Simulation summary

Q: What does PBEsol give for the lithium palladium hydride LiPdH2 in P4/mmm?
A: The phonon-limited resistivity at 300 K along the best direction is 6.46 μΩ cm, the ratio of the highest to the lowest resistivity by direction is 3.81, the phonon-limited resistivity at 77 K by Ziman's formula is 0.45 μΩ cm, the rise of the phonon-limited resistivity with temperature at 300 K is 0.498 % per K, the Drude lifetime of the electrons at 300 K is 14.0 fs and the plasma energy in PBEsol is 6.40 eV.

Task: estimate the r²SCAN result for the Pt-Zn-Al compound Pt4Zn3Al in I4/mmm.
Answer: phonon-limited resistivity at 300 K along the best direction 2.78 μΩ cm, ratio of the highest to the lowest resistivity by direction 1.80, phonon-limited resistivity at 77 K by Ziman's formula in r2SCAN 0.72 μΩ cm, rise of the phonon-limited resistivity with temperature at 300 K in r2SCAN 0.36 % per K, Drude lifetime of the electrons at 300 K in r2SCAN 24.6 fs and plasma energy in r2SCAN 7.11 eV